Simulation summary

Task: estimate the DFT (LDA) result for Hᵢ⁰ in WB₄ (P6₃/mmc) (40-site supercell, μ_W at the W-rich limit) (remark: doubtful: it includes the strain energy of another functional's geometry).
Answer: energy of formation 0.35 eV

Task: estimate the DFT-PBEsol result for Cl_Se in a sheet of Ta₂PtS₄Se₂ (sublattice concentration 1/10).
Answer: N(E) within ~0.4 eV of E_F 0.155 states/eV per atom

Task: estimate the DFT-PBEsol result for the (100) surface plane of PdYBC (P4/nmm) (5.6 Å thick).
Answer: N(E) within ~0.2 eV of E_F 0.365 states/eV per atom

Task: estimate the DFT (LDA) result for a (111) slab of V (~8 Å thick, outermost V replaced by W).
Answer: N(E) within ~0.2 eV of E_F 1.080 states/eV per atom

Task: estimate the DFT-r2SCAN result for Pb_Tl (12-fold site) in Tl₃AgTe₂ (P2₁/c) (sublattice concentration 1/12).
Answer: lattice constant a 11.22 Å, lattice parameter b 7.480 Å, c 10.09 Å, average of the 12 shortest interatomic distances from the doping site 3.577 Å and relative change in volume per atom -0.705 %

Task: estimate the DFT-r2SCAN result for the (101) surface plane of Cu₄NiIr (P4/mmm) (10.1 Å thick).
Answer: mean nearest-neighbour distance 2.471 Å, vertical distance between the film's topmost and bottommost nuclei 8.943 Å and minimum nearest-neighbour distance 2.412 Å

Q: What does HSE12 give for Pt2Ga2Al (P-3m1)?
A: The N(E) within ~0.2 eV of E_F is 0.146 states/eV per atom.

Q: What does DFT-HSE06 give for the (110) surface plane of VZr₃HfN₅ (I4mm) (6.7 Å thick) (remark: not the ground state)?
A: The computed energy band gap is 0.00 eV.

Task: estimate the DFT-r2SCAN result for Ge substituting for V in zircon-type LuVO4 (I41/amd) (1 in 6).
Answer: energy of substitution 5.52 eV

Task: estimate the DFT-r2SCAN result for Zn_Ga in MAX-phase GaTa₂C (sublattice concentration 1/8).
Answer: energy of substitution 0.40 eV

Q: What does HSE12s give for ordered PuSb₀.₅P₀.₅ (P4/mmm) (remark: doubtful: it includes the strain energy of another functional's geometry)?
A: The ΔE_mix vs. Fm3̄m PuSb and Fm3̄m PuP is -156.2 meV per atom.

Q: What does DFT-r2SCAN give for the (110) surface plane of ordered Zr₂.₅Ti₀.₅Zn₂ (P4/mmm) (6.9 Å thick)?
A: The vacuum work function is 4.06 eV.

Q: What does DFT-r2SCAN give for the (100) surface plane of rutile PbO₂ (7.5 Å thick)?
A: The mean nearest-neighbour distance is 2.137 Å, the vertical distance between the film's topmost and bottommost nuclei is 7.139 Å and the minimum nearest-neighbour distance is 2.125 Å.

Q: What does DFT-PBEsol give for Fe_Pt in In₅PtZr (P4/mmm) (sublattice concentration 1/4) (remark: doubtful)?
A: The net spin magnetization integrated over the cell is 0.328 μ_B.

Task: estimate the DFT-r2SCAN result for Sn_Ta in monoclinic TaLaO₄ (P2₁/c) (12.5% Sn doping).
Answer: net spin magnetization integrated over the cell 1 μ_B and maximum local spin moment 0.480 μ_B

Task: estimate the DFT-HSE06 result for ZrHfN (P3m1).
Answer: N(E) within ~0.2 eV of E_F 0.595 states/eV per atom and mean Fermi speed 3.761 10⁵ m/s

Task: estimate the rev-vdW-DF2 result for ordered AuAsSe₀.₅S₀.₅ (Pc).
Answer: volume 22.8 Å3/atom

Q: What does DFT-HSE06 give for Nb_Fe⁰ in FeNb₄P (P4/mcc) (supercell of 24 atoms)?
A: The N(E) within ~0.4 eV of E_F is 0.699 states/eV per atom.

Task: estimate the DFT-PBEsol result for K5RbBr6 (Cm).
Answer: static dielectric constant κ 5.5

Task: estimate the DFT-PBEsol result for ZnCrTi₂ (P4/mmm).
Answer: Debye temperature from elastic constants 369.7 K

Q: What does PBEsol+DMFT give for Mn₅Ta₄Ti (P4/mmm)?
A: The maximum long-time d-shell magnetic moment in the paramagnetic phase is 0.225 μ_B, the largest instantaneous d-shell moment m_inst is 1.823 μ_B and the quasiparticle mass enhancement factor m*/m_b is 1.285.

Q: What does PET-OMat-S (machine-learned potential) give for IrMgP (Pnma)?
A: The lowest optical phonon frequency at Γ (imaginary shown as negative) is 57.00 cm⁻¹.

Q: What does DFT-HSE06 give for the (100) surface plane of HgCd₂S₂Se (Cmc2₁) (6.3 Å thick)?
A: The IP is 6.27 eV.

Task: estimate the PET-MAD-S 1.6 (machine-learned potential) result for ordered Mg₀.₅Cd₂.₅Y₄Ag (I4/mmm).
Answer: bulk modulus K 60 GPa